compound & symmetry & system & theory & remark & result & measured \\
\hline
Mg2Pb & Fm-3m & substitutional Al impurity at the Pb site, 12.5% Al & r²SCAN & - & average DOS within approximately ±0.4 eV of the Fermi level 0.139 states/eV per atom & - \\
L12 Ni3Pd & Pm-3m & (111) surface, 6.3 Å film & MEAM (force field) & - & E_surf 1.50 J m-2 & - \\
SiO2 & C2221 & (110) surface plane, 12.9 Å film & r²SCAN & - & CBM depth below vacuum 4.19 eV & SiO2 (phase not stated): electron affinity 0.9 eV \\
SnGeSi2O8 & P-1 & - & GGA-PBEsol & - & theoretical band gap 2.46 eV & - \\
Ga4Sb3P & P-43m & substitutional Cd impurity at the Ga site, 1 in 16 & GGA-PBEsol & - & substitution energy E_sub 0.64 eV & - \\
Fe2PtNi & Cmmm & substitutional Co impurity at the Ni site, 25% Co & GGA-PBE & - & average DOS within approximately ±0.4 eV of the Fermi level 0.842 states/eV per atom; DOS spin polarization near E_F -47.92 %; net spin magnetisation per cell 26.55 μB; max. atomic spin moment m_s 2.734 μB & - \\
AgIn & C2/m & (100) surface plane, 9.6 Å film & optB88-vdW & - & average DOS within approximately ±0.2 eV of the Fermi level 0.397 states/eV per atom & - \\
BiVO4 & P4/nbm & (100) surface plane, 11.2 Å film & HSE06+D3(BJ) & - & VBM depth below vacuum 7.79 eV & - \\
SnGe7 & I-42m & neutral Ge monovacancy (site 3 of 3), 32-atom cell, Sn-rich & r²SCAN & doubtful: it includes the strain energy of another functional's geometry & defect formation enthalpy ΔH_f 3.21 eV & - \\
Mg2AsH & P4/mmm & substitutional C impurity at the As site, 1 in 8 & GGA-PBEsol & - & a-axis lattice constant 4.205 Å; lattice parameter c 3.521 Å; mean dopant-site bond length (CN = 8) 2.514 Å; change in average atomic volume -3.249 % & - \\
PbF4 & I4/mmm & two-dimensional (2D) nanosheet, 3 layers & r²SCAN+D3(BJ) & - & VBM depth below vacuum 11.20 eV & - \\
Li2MnF4 & Cmmm & neutral Mn antisite on the Li site, 28-atom cell & GGA-PBEsol & - & average outward breathing displacement of the defect's nearest neighbours 0.075 Å; maximum host-atom displacement 0.297 Å & - \\
SiP & - & two-dimensional (2D) nanosheet & GGA-PBEsol & - & theoretical largest eigenvalue gap in the neighborhood of the Fermi level 1.790 eV; theoretical HOMO-LUMO gap 1.790 eV & - \\
SnSi7 & P-4m2 & neutral Sn-on-Si antisite (site 1 of 4), 32-atom cell, Si-rich & GGA-PBEsol & doubtful: it includes the strain energy of another functional's geometry & defect formation enthalpy ΔH_f -0.21 eV & - \\
ScInN2 & Pmn21 & substitutional C impurity at the N site (next to 1 In and 3 Sc), 1 in 16 & GGA-PBEsol & - & substitution energy E_sub 4.36 eV & - \\
HfZrN2I2 & R3m & neutral N monovacancy (next to 1 Hf and 3 Zr), 24-atom cell & PBE+D3(BJ) & doubtful: the moment doesn't fit the electron count, so bands are partly filled on this k-mesh & net spin magnetisation per cell 0.552 μB; max. atomic spin moment m_s 0.061 μB & - \\
β-Sn & I41/amd & (100) surface, 17.8 Å film & GGA-PBE & - & mean nearest-neighbour distance 3.016 Å; film thickness (nucleus to nucleus) 14.90 Å; minimum distance between any two atoms 3.014 Å & - \\
HfVO4 & P-421m & (100) surface plane, 4.7 Å film & GGA-PBEsol & doubtful: differences from other cells or methods may come from unequal k-meshes, smearings or other settings & DOS spin polarization near E_F 99.63 % & - \\
CuAu-ordered Ga2AsP & P-4m2 & - & r²SCAN & - & modulus of rigidity (Hill average) 51.38 GPa; E_Hill 127.5 GPa; mixing energy relative to GaAs and GaP in the F-43m structure 7.192 meV atom⁻¹; Poisson's ratio ν_H in the Hill approximation 0.241; longitudinal wave speed c_L in a polycrystal 5.660 km/s; aggregate shear-wave velocity V_S 3.307 km/s & - \\
Ag2In & R3m & (11-20) surface, 9.1 Å film & LDA & - & mean nearest-neighbour distance 2.756 Å; film thickness (nucleus to nucleus) 8.142 Å; minimum distance between any two atoms 2.708 Å & - \\
SrAg2 & Imma & (110) surface plane, 4.1 Å film & GGA-PBE & - & mean nearest-neighbour distance 2.925 Å; film thickness (nucleus to nucleus) 2.987 Å; minimum distance between any two atoms 2.801 Å & - \\
SnSiO4 & Pmn21 & (100) surface plane, 8.9 Å film & PBE0@PBE & - & VBM depth below vacuum 8.16 eV & - \\
InGaPSb & P3m1 & (11-20) surface plane, 8.4 Å film & GGA-PBE & - & VBM depth below vacuum 4.83 eV & - \\
Hf3S5Te & R3 & two-dimensional (2D) nanosheet, 1 layer & PBE+D3(BJ) & - & directionally averaged hole effective mass (harmonic mean) 0.252 m_0 & - \\